According to DD-PBE0 on HSE06 geometries, an O_i center in bixbyite In2O3 (space group #206) (charge +1, spin 1/2, about C1 symmetry, nucleus: In with 6 O at 2.13 to 2.25 Å, 4.85 Å from the atom with the most spin) (remark: the isotropic part lacks core polarization) has a ¹¹⁵In isotropic hyperfine constant of -4.03 MHz and an axial component of the ¹¹⁵In hyperfine tensor, (A∥ − a_iso)/2 of 0.55 MHz.